DFT results

The reaction Zn-O-H* + SiH(NMe2)3 → Zn-O-SiH(NMe2)2* + HNMe2 (next cycle's ligand exchange; following O-H* + ZnMe2 → O-ZnMe* + CH4 and then O-ZnMe* + H2O → O-Zn(OH)* + CH4; the grafted Zn is bonded to one O and one OH of the surface) on α-cristobalite SiO2(101) with 4.9 single silanols per nm² (1.63 nm² cell) was studied in HSE06-D3(BJ)//r2SCAN+rVV10 (remark: not checked against measurements; the by-product is still bonded; the reference surface relaxed to a lower form), where its reaction energy ΔEr before product desorption, referenced to the separated reactants equals -0.66 eV and its gaseous product desorption energy equals -0.05 eV. Within DFT-r2SCAN, an O atom (bonded to 3 In and 1 Zn; 3.25 Å from the defect) at interstitial H (charge +1; as a hydroxyl; nearest metals Zn at 2.4 Å, In at 2.6 Å, In at 2.7 Å, In at 2.7 Å and Zn at 3.0 Å) in amorphous In-Zn-O with In:Zn = 2:1 (remark: such values missed their lab check; a learned potential made the glass; includes a lasting rearrangement of the glass) is found to have a ¹⁷O C_Q of 1.72 MHz and a quadrupolar asymmetry parameter ηQ of 0.71. 1L SnSiSeTe (SnS-type, top Si/Te, bottom Sn/Se) (in a form with the polar displacement turned along the zigzag axis, on the polar form's lattice) was studied in r2SCAN+rVV10 (remark: not checked against measurements; the gap closes away from the polar form, so it's sensitive to the k-mesh), where its total energy with respect to the polar structure equals 128.39 meV per 4-atom cell. Within DFT-HSE06, O on As's site next to Si on Ga's site in zinc-blende GaAs (space group F-43m) (charge +1, spin 1/2, about C1 symmetry, nucleus: O with 1 Si at 1.62 Å and 1 Ga at 1.98 Å, part of the defect, 3.08 Å from the atom with the most spin) (remark: this charge is never the stable one) is found to have a principal component of A(¹⁷O) with the smallest absolute value of -83.2 MHz, an intermediate-magnitude principal value of the ¹⁷O hyperfine tensor of -83.4 MHz, a ¹⁷O HFC principal value Aii (greatest in magnitude) of -96.7 MHz and an A_iso^core(¹⁷O) of 1.86 MHz.